Calculated properties

tetragonal Sr8Sb4OF2 in No. 139
functional: r²SCAN+rVV10
mass per unit volume: 4.79 g cm⁻³
ΔE vs. competing phases: 17 meV per atom
energy of cohesion: 4.22 eV atom⁻¹

monoclinic Mg2HgTe3 in No. 9
functional: r²SCAN+rVV10
mass per unit volume: 5.17 g cm⁻³
ΔE vs. competing phases: 12 meV per atom
energy of cohesion: 2.69 eV atom⁻¹